GGA-PBEsol gives Nd-doped monoclinic HfO₂ (P21/c) with Nd on 6.25% of cation sites and charge-compensating vacancies on 1.56% of O sites (clamped to the polar phase's (001) plane at 0% biaxial strain, in its own lowest orientation, one quasi-random Hf30Nd2O63 cell) (remark: not checked against measurements) an energy relative to the polar orthorhombic Pca2_1 film of -31.9 meV per formula unit.
GGA-PBEsol predicts that interfacial diffusion of Mo at the Ru(0001)/TiN(111) coincidence interface with N-terminated TiN (matched at 16:13 surface cells, rotated by 13.9°, TiN strained by 0.3% and 0.3%) (remark: the same calculation in r2SCAN missed its lab check; an idealized interface) has a migration barrier of the Mo_Ru–V_Ru complex in the [21̄1̄0] direction of 2.88 eV and a migration barrier of the Mo_Ru–V_Ru complex in the [011̄0] direction of 2.88 eV.